Calculated properties

| crystal | space group | system | method | remark | result |
|---|---|---|---|---|---|
| missing O atom with H added, near the boundary of amorphous Al$_{2}$O$_{3}$ on amorphous InGaZnO$_{4}$ | - | 5.1 Å into the amorphous Al2O3 from interface 1 | hybrid DFT (HSE06) | one site in one model; one charge is only metastable; the passivant doesn't stay bonded at the defect; this method missed its lab check | ε(+3/+1) − E$_{VBM}$, a-InGaZnO$_{4}$ 2.75 eV |
| the gas-phase ligand exchange NbF5 + Al(CH3)2Cl → NbClF4 + Al(CH3)2F | - | - | PW6B95-D3(BJ)//ωB97X-D3(BJ) | not checked against measurements | H(products) − H(reactants) at 298 K 2.1 kJ mol⁻¹ |
| free pair of neutral silicon and titanium atoms | - | lowest electronic state found, spin-unrestricted | scalar-relativistic PBE0 | unlike r2SCAN's | N↑ − N↓ at 0.3 Å separation 4; N↑ − N↓ at 0.8 Å separation 6 |
| the aqueous cleavage of the Si-Si bond of SiH2(SiH3)-SiH3 (a cluster model of silicon) by HF2⁻ | - | 3 further explicit waters, etchant at 1 mol/L, associative path | LC-ωPBE-D3(BJ)/SMD//B3LYP-D4 | this method missed its lab check; in ωB97M-V/SMD it lies below a neighboring minimum, so is no barrier from that side | G(TS3) − ΣG(isolated reactants) for Si–F bond making with H transfer at 25 °C 122.5 kJ mol⁻¹ |
| wurtzite AlN alloyed with Sc at 45.8% of the cation sites | - | stress-free, one quasi-random Al26Sc22N48 cell | HSE06 on r²SCAN+rVV10 geometries | this method missed its lab check | computed energy band gap (counting any defect levels) 4.1 eV |
| gaseous CHF2CF2 | - | name: 1,1,2,2-tetrafluoroethyl radical | PBE0-D3(BJ)//ωB97X-D3(BJ) | - | adiabatic ionization energy 8.95 eV |
| one zinc atom on an unsupported, defect-free monolayer of 1H-MoSe$_{2}$ | - | where it lands, in a periodic sheet of 81 atoms | r²SCAN+rVV10 | - | highest occupied eigenvalue aligned to the electrostatic vacuum potential on the atom's side -5.61 eV; LUMO energy relative to the vacuum level on the atom's side -4.04 eV |
| an isolated pair of neutral Rh and Hf atoms | - | lowest electronic state found, relative to the separate atoms | scalar-relativistic CCSD(T) | not checked against measurements; less sure, as one determinant describes the pair poorly | interaction potential at an internuclear distance of 0.6 Å 1891.0 eV |
| Zr-O hydrolysis step in acidic wet etching of ZrO$_{2}$ (modeled by the Zr(OH)$_{3}$-OZr(OH)$_{3}$ cluster) with aqueous H$_{3}$O⁺ | - | 3 further explicit waters, etchant at 1 mol/L, hydrolysis | PBE0-D3(BJ)/SMD//B3LYP-D4 | this method missed its lab check; the change with temperature is unreliable; the metal has fewer neighbors than in many solids, so may react far more easily than its film; the metal may hold too few waters; ωB97M-V's barriers on metals are below measured ones; forms with a further bridge, which can be much lower, were left out | log10(k$_{Eyring}$/s⁻¹) per bond at 80 °C with 1 mol/L etchant 5.9; log10(k$_{Eyring}$/s⁻¹) per bond at 160 °C with 1 mol/L etchant 7.0 |
| α′-Ag$_{3}$In | Pm$\bar{3}$m, no. 221 | - | TASK | not checked against measurements | spin-summed Fermi surface area 33.7 Å⁻²; ⟨v$_{F}$⟩ 14.7 ×10⁵ m/s; density of states at the Fermi level 0.272 states/(eV atom) |
| a-InGaZnO (In:Ga:Zn = 2:1:2) | - | O atom (of a hydroxyl; neighbours Ga at 1.91 Å (which has 4 O), Zn at 2.08 Å (5 O), In at 2.57 Å (6 O); H at 0.997 Å; 1.0 Å from the defect) at interstitial H (charge +1; as a hydroxyl; nearest metals Ga at 2.3 Å, Ga at 2.5 Å, Zn at 2.7 Å, Ga at 3.3 Å and In at 3.3 Å) | LAK ΔSCF on r²SCAN geometries | a learned potential made the glass; includes a lasting rearrangement of the glass; without the cell's charged background, about 0.2 eV higher per unit of positive charge | O 1s core-level binding energy shift relative to the O average in the defect-free film 1.72 eV |
| unsupported (110) slab of rutile GeO$_{2}$ (space group P42/mnm) containing 4 cation layers | - | 2×1 cell, with 4 H2O taken up on each face per 36 Å² cell | r²SCAN on r²SCAN+rVV10 geometries | the same calculation in r2SCAN+rVV10 missed its lab check | surface energy per unit area (mean of both faces, relative to the crystal and free H2O at 0 K) -0.7 J/m^2; total-energy change on adsorption per H$_{2}$O added to the pristine slab (negative if stabilizing) -1.046 eV |
| Si-I | - | C in an interstitial position (C$_{i}$), charge +1, C2v symmetry | HSE06 at r²SCAN's lattice | - | C–Si bond length (shortest at the defect, 64-site supercell) 1.764 Å |
| amorphous Si3N4 with 4.3 NH2 and 4.3 NH per nm², carrying the product of N-H* + Mo(NtBu)2(NMe2)2 → N-Mo(NtBu)2(NMe2)* + HNMe2 | - | reaction Mo(NtBu)2(NMe2)* + H2 → MoH(NtBu)(NHtBu)(NMe2)*, 2.33 nm² cell | r²SCAN+rVV10 | its edge-sharing tetrahedra may be unusually reactive; one patch of a glass that a learned potential made; the slab has a lower form | length of the H-N bond created by the reaction, measured in the product 1.02 Å; length of the Mo-H bond created by the reaction, measured in the product 1.81 Å |
| the aqueous cleavage of the Si-O bond of Si(OH)3-OB(OH)3⁻ (a cluster model of borosilicate glass) by acid hydrolysis with H3O⁺ | - | 3 further explicit waters, etchant at 1 mol/L, associative path | ωB97M-V/SMD//B3LYP-D4 | this method missed its lab check | reactant complex (RC) electronic energy relative to infinitely separated reactants -96.8 kJ mol⁻¹; electronic energy of TS1 (Si–O bond formation) relative to the isolated reactants -36.4 kJ mol⁻¹; electronic energy of the adduct intermediate relative to the separated reactants -49.9 kJ mol⁻¹; ΔE‡_elec (separated reactants → TS2, Si–O bond rupture, 2 × H transfer) -35.0 kJ mol⁻¹; electronic energy of the post-reaction complex with respect to the separated reactants -81.4 kJ mol⁻¹ |
| a-InGaZnO (In:Ga:Zn = 3:1:2) | - | O atom (bonded to 1 In and 2 Zn; to 2 In and 2 Zn without the defect; 2.76 Å from the defect) at interstitial H (charge -1; as a hydroxyl; nearest metals In at 2.7 Å, In at 2.8 Å, In at 2.8 Å, Ga at 2.9 Å and Zn at 3.3 Å) | DFT (r2SCAN) | not checked against measurements; a learned potential made the glass; it may ionize in a larger cell; metals trap two of the electrons, and in HSE06 such forms are almost never as stable as charge +1; without the cell's charged background, about 0.2 eV higher per unit of positive charge; with the core hole its sign may differ | ΔE$_{B}$(O 1s, initial state) with respect to the pristine-film O average -0.45 eV; change in the atom's initial-state O 1s binding energy on introducing the defect -0.36 eV |
| elementary step SiI$_{2}$OCH(CH$_{2}$N(CH$_{3}$)$_{2}$)(CH$_{3}$)* → SiI$_{2}$* + dmap* over Si-terminated NiSi$_{2}$(111) | - | dmap: 1-dimethylamino-2-propoxide | harmonic transition-state theory on r²SCAN+rVV10//rev-vdW-DF2 | the same calculation in rev-vdW-DF2 missed its lab check on barriers; the saddle has no imaginary mode on a rigid slab; a reactant or product has no intact minimum | log10(k$_{1}$/s⁻¹), forward step, T = 200 °C 4.9; log10(k$_{1}$/s⁻¹), forward step, T = 300 °C 6.2; log10(k$_{1}$/s⁻¹), forward step, T = 400 °C 7.2 |
| alpha-GaN | - | substitutional Ta on the Ga site (Ta$_{Ga}$), charge +2, no free-carrier scattering, 1e20 defects/cm³, averaged over directions | HSE06 (partly with r²SCAN force constants) + T-matrix and Boltzmann transport | the same calculation in r2SCAN missed its lab check on dopants that give free carriers; the defect's scattering is probably a little low; from a small supercell, whose images affect the defect strongly | κ$_{L}$ (300 K, defect IFC perturbation only) 164 W/(m·K) |
| gaseous Ru(OH)3 | - | name: trihydroxoruthenium | PBE0-D3(BJ)//ωB97X-D3(BJ) | not checked against measurements; a ground state's spin is unsure | adiabatic EA 1.25 eV; negative-ion vertical detachment energy 1.34 eV |
| (10$\bar{1}$1) twin GB in TaN (WC prototype) | - | - | PBEsol + Landauer transport | the same calculation in r2SCAN missed its lab check on pure metals' clean boundaries; sensitive to the cell, as the crystal has few channels | area-normalized resistance 35.2 fΩ m²; mean electron reflectance 58.7 %; Landauer G/A 0.01669 ×10¹⁵ S/m² |
| amorphous SiO$_{2}$ with 4.1 OH/nm² | - | reaction [C2H3O2]* + AlMe3 → Me* + [C2H3O2]AlMe2 (AlMe3 = trimethylaluminium) at a full inhibitor layer of acetic acid (bound by AcOH + OH* → C2H3O2* + H2O; 3.4 per nm²), 1.45 nm² cell, gas at 10 Pa | transition-state theory on r²SCAN+rVV10 | not checked against measurements; from a constrained structure, not a true saddle; one patch of a glass that a learned potential made; the slab has a lower form; with estimated vibrations | log10 of the forward prefactor in s⁻¹ at 250 °C, with the adsorbed state as the initial state 13.1; log10[k(250 °C)/s⁻¹] for the adsorbed precursor state reacting 1.1 |
| O vacancy with added 2 H near the interface of orthorhombic Hf0.5Zr0.5O2(100) on amorphous SiO2 | - | 0.7 Å into the orthorhombic Hf0.5Zr0.5O2 from interface 1 | TASK | one site in one model; a metastable level in HSE06; the passivant doesn't stay bonded at the defect; its depth differs with its charge; the same calculation in HSE06 missed its lab check | trap level E$_{t}$(+4/+3) referenced to E$_{V}$ of orthorhombic Hf$_{0.5}$Zr$_{0.5}$O$_{2}$ 3.08 eV; trap level E$_{t}$(+3/+2) referenced to E$_{V}$ of orthorhombic Hf$_{0.5}$Zr$_{0.5}$O$_{2}$ 0.78 eV |
| surface reaction IrCl(CO)_ads → IrCl_ads + CO_ads at the Al/Ir-terminated (110) surface of IrAl | - | - | rev-vdW-DF2 | - | Ir–C distance in the transition state, breaking bond 2.47 Å; TS imaginary mode frequency with a frozen slab (absolute value) 237 cm⁻¹; q$_{Bader}$(ads) at the TS -1.51 e; change in forward activation energy on including zero-point energy -0.04 eV |
| the gas-phase reaction cyclo[C(C(CH3)2)CHCHC(CH2)CHCH] → cyclo[C(C(CH2)(CH3))CHCHC(CH2)CHCH] + H | - | - | a collision-limit estimate on ωB97M(2)//PBE0-D3(BJ) with Lindemann falloff | not checked against measurements | log₁₀ k$_{ub}$ (s⁻¹), upper bound at T = 300 °C and p(N$_{2}$) = 100 Pa -8.9 |
| the reaction SiH2Cl2* → SiHCl2* + H* on Si-terminated ZrSi2(021) (axes c < a < b) | - | - | optB88-vdW//rev-vdW-DF2 | the same calculation in rev-vdW-DF2 missed its lab check | intrinsic activation energy of the surface step, from the adsorbed reactant 0.14 eV; E$_{a}$,app (from the gas-phase reactant) -0.37 eV |
| zincblende AlAs | F$\bar{4}$3m, no. 216 | vacancy-mediated Si diffusion on the Al sublattice, path: the lowest for long-range travel, charge -2 | DFT (r2SCAN) | not checked against measurements | diffusion barrier 2.35 eV; migration volume (positive if pressure raises the barrier) -1.8 Å3; dE_m/dε for in-plane biaxial strain, (001) plane (ε > 0 in tension, min. over orientations) -41 meV/%; rate of change of the diffusion barrier with equibiaxial tensile strain in the (001) plane, highest value over orientations 109 meV/%; lowest (signed) strain coefficient of the migration energy among orientations, under uniaxial tension along [110] -24 meV/%; maximum strain derivative of the migration barrier over orientations, uniaxial stress along [110] (tensile strain positive) 58 meV/% |
| H at an interstitial site in amorphous In-Ga oxide (In:Ga = 2:1 at. ratio) | - | mean over sites | DD-PBE0 | a learned potential made the glass; not checked against measurements | smallest single-jump barrier for the proton to move to another O, charge +1 0.75 eV |
| reaction Mo(PF3)6(g) + Si2Cl6(g) + 3 H2(g) → MoSi2(s) + 6 PF3(g) + 6 HCl(g) | - | - | ωB97M(2) with measured sublimation enthalpies and rev-vdW-DF2's formation energy of the solid | the same calculation in ωB97M-V missed its lab check | reaction enthalpy at 298 K 5.78 eV |
| gaseous CH3CHCO | - | 10 Pa in 100 Pa of N2 | unimolecular rate theory on ωB97M(2)//PBE0-D3(BJ) | the same calculation in ωB97M-V missed its lab check on main-group rates; faster routes may be missing; the fastest channel needs a change of spin, so may be far slower | log10 of the upper limit to the total single-step unimolecular decomposition rate in s⁻¹ at 100 °C -25.2; log10 of the upper limit to the total single-step unimolecular decomposition rate in s⁻¹ at 200 °C -16.5; log10 of the upper limit to the total single-step unimolecular decomposition rate in s⁻¹ at 300 °C -10.9; log10 of the upper limit to the total single-step unimolecular decomposition rate in s⁻¹ at 400 °C -7.1; lower bound on the temperature at which the total one-step unimolecular decomposition rate reaches 0.01 s⁻¹ 615 °C |
| the reaction Si(CH3)3(OH)* → Si(CH3)3* + OH* on Mo(110) | - | - | RPBE//rev-vdW-DF2 | not checked against measurements | ΔE$_{rxn}$ (species adsorbed separately) -0.17 eV |
| C | Fd$\bar{3}$m, no. 227 | substitutional Ti dopant (Ti$_{C}$), neutral, 1e20 defects/cm³ | r²SCAN + T-matrix and Boltzmann transport | this method missed its lab check | lattice thermal conductivity at 300 K with a boundary scattering length of 20 nm 59.1 W/(m·K); lattice thermal conductivity at 300 K with a boundary scattering length of 100 nm 146 W/(m·K); lattice thermal conductivity at 300 K with a boundary scattering length of 1000 nm 263 W/(m·K) |
| surface reaction CH$_{3}$C_ads → CH$_{3}$_ads + C$_{ads}$ at the Si-terminated (110) surface of Mo$_{5}$Si$_{3}$ | - | - | rev-vdW-DF2 | this method missed its lab check | intrinsic activation energy of the surface step, from the adsorbed reactant 2.29 eV |